Crystal; Method; Remark; Forward barrier height from the neighbouring reactant-side minimum to the transition state [eV]; Barrier of the reverse reaction from the nearest minimum on the product side of the transition state [eV]
elementary step CCHCHCCHO* + * → CCHCHC* + HCO* on Ir(111); non-spin-polarized r2SCAN+rVV10//rev-vdW-DF2; "the same calculation in rev-vdW-DF2 missed its lab check; these minima needn't be the lowest"; 0.592; 0.852
the reaction CCCC* → 2 C2* on Rh(111); non-spin-polarized r2SCAN+rVV10//rev-vdW-DF2; "the same calculation in rev-vdW-DF2 missed its lab check; these minima needn't be the lowest"; 1.588; 1.480
elementary step CH₃C(O)₂CHC(CH₃)O* + * → CH₃C(CH)O* + CH₃C(O)O* on Ru(0001); non-spin-polarized r2SCAN+rVV10//rev-vdW-DF2; "the same calculation in rev-vdW-DF2 missed its lab check; these minima needn't be the lowest"; 0.205; 1.584
elementary step CHCC* + * → CH* + C2* on Mo(321); non-spin-polarized r2SCAN+rVV10//rev-vdW-DF2; "the same calculation in rev-vdW-DF2 missed its lab check; these minima needn't be the lowest"; 0.235; 0.806
reaction CH3OH* → CH3* + OH* on δ-Ni2Si(100); non-spin-polarized r2SCAN+rVV10//rev-vdW-DF2; "the same calculation in rev-vdW-DF2 missed its lab check; these minima needn't be the lowest"; 1.395; 1.056